Computed values

When the etch step (*Ge)SiH(OH)2 + HCl(g) → *GeH + SiHCl(OH)2(g) (HCl breaking the last Si-Ge back bond) on H-terminated Ge(111) (one H per surface Ge atom) (periodic slab with a lateral area of 1.25 nm²) is calculated with HSE06-D3(BJ)//r2SCAN+rVV10 (remark: its k-points omit Γ, so the gap may be too wide), the calculated gap of the thin slab with its surface states (before the step) is 1.82 eV, the highest occupied level of the slab (before the step, relative to vacuum) is -5.21 eV, the lowest unoccupied level of the slab (before the step, relative to vacuum) is -3.40 eV, the calculated gap of the thin slab with its surface states (at the transition state) is 1.83 eV, the calculated gap of the thin slab with its surface states (after the step, with any gaseous product gone) is 1.82 eV and the highest occupied level of the slab (after the step, with any gaseous product gone, relative to vacuum) is -4.87 eV. We ran HSE06-D3(BJ)//r2SCAN+rVV10 on the etch step H2O2(g) → H2O (near the surface, with no covalent bond to it) + O (on the site's neighbour Si and a further Si), with the surface's Si-Si parted (the first reaction of H2O2 near the C-Si back bond of (*Si)2(*SiH)CH; C in place of the reacting Si atom) on Si(100)(2×1) with two H atoms per dimer (one on each Si) (periodic slab with a lateral area of 1.18 nm²) (remark: its k-points omit Γ, so the gap may be too wide) and found that its calculated gap of the thin slab with its surface states (before the step) is 2.08 eV, its highest occupied level of the slab (before the step, relative to vacuum) is -5.43 eV, its lowest unoccupied level of the slab (before the step, relative to vacuum) is -3.35 eV, its calculated gap of the thin slab with its surface states (at the transition state) is 1.82 eV and its calculated gap of the thin slab with its surface states (with the products adsorbed) is 2.22 eV. We ran HSE06-D3(BJ)//r2SCAN+rVV10 on the etch step (*O)2SiF2 + Cl2(g) → (*O)SiClF2 + *OCl (Cl2 breaking the Si-O back bond; once the site has reacted with 1 HF) on amorphous SiO₂ surface bearing 1.4 free OH groups per square nanometer (attack on the 1.61 Å bond of the Si with pre-reaction bonds to F (1.58, 1.58 Å) and O (1.59, 1.61 Å), in a cell of 1.45 nm²) (remark: one patch of a glass that a learned potential made; one site of one small amorphous model; other bonds change too; the surface is metastable, as it has a lower form) and found that its calculated gap of the thin slab with its surface states (at the transition state) is 4.46 eV and its calculated gap of the thin slab with its surface states (with the products adsorbed) is 5.49 eV. We ran HSE06-D3(BJ)//r2SCAN+rVV10 on the etch step ClF3(g) → ClF2 (on 1 Al and 1 O) + F (on 1 Al) (ClF3 breaking its Cl-F bond) on unterminated a-Al₂O₃ slab (periodic slab with a lateral area of 1.11 nm²) (remark: a lower product lies off this path; one patch of a glass that a learned potential made) and found that its calculated gap of the thin slab with its surface states (with the products adsorbed) is 4.37 eV.